Simulation summary

Calculations on P_i in trigonal Ni2Al3 (#164) (kick-out configuration with P on the Al site, in equilibrium with 1 bar PH3 and 1 bar H2, provided no compound precipitates) with r²SCAN+rVV10 on rescaled r²SCAN geometries (remark: not checked against measurements; beyond the dilute limit, so only a formal value) yield a log10 of the equilibrium concentration of dissolved P in atoms per host atom at 800 °C of -1.7.

With r²SCAN+rVV10, we obtain for the reaction Si-O + HBr → Si-Br + H-O of one molecule with one Si-O bond in non-crystalline HfSiO4 (one 1.62 Å bond taken as typical, in a 138° Si–O–Si linkage with 4 O on the attacked Si and 2 Si on the leaving-group O, on reaching the transition state) (remark: a learned potential made the glass) a distance of the departing oxygen atom from the attacked silicon atom of 1.82 Å, a distance from the molecule-derived Br to the attacked Si site of 2.68 Å, a distance between the Br of the molecule and the transferred H of 1.93 Å and a d(O_leaving–H_transferred) of 1.04 Å.